Simulation summary

1. NH₂NH* on hfac-precovered Ru(0001) (1.3 hfac/nm²), 1.59 nm² cell, hfac: hexafluoroacetylacetonate: rev-vdW-DF2 shortest bond from adsorbate N to surface Ru 2.13 Å, N-H bond length within the adsorbate 1.03 Å, N-N bond length within the adsorbate 1.45 Å